Calculated properties

rhenium-doped 2H-MoSe2 (P63/mmc) at a doping level of 6.7×10²⁰ atoms/cm³ (4.17% Mo-site substitution), bulk layered crystal, periodic array of neutral dopants, at the undoped r2SCAN+rVV10 lattice, no spin-orbit coupling | HSE06 on r2SCAN+rVV10 geometries (remark: not checked against measurements; unreliable, as the coarse k-mesh may polarize the carriers falsely) | valence band edge spin splitting (minority minus majority) 0.021 eV | CB edge exchange splitting (minority spin minus majority spin) 0.011 eV
zinc-blende SiC (3C, F-43m) with 3.7% In substitution on the C sublattice (1.8×10²¹ dopants/cm³), periodic array of neutral dopants, at the undoped r2SCAN lattice, no spin-orbit coupling | r2SCAN meta-GGA (remark: not checked against measurements) | valence band edge spin splitting (minority minus majority) 0.009 eV